Simulation summary

DFT-r2SCAN gives Sn3Si3Bi in No. 143 a ρ of 5.24 g/cm3, an energy above the convex hull of competing phases of 70 meV/atom, a cohesive energy per atom of 3.65 eV per atom and a total DOS at the Fermi energy of 0.03 per eV per atom.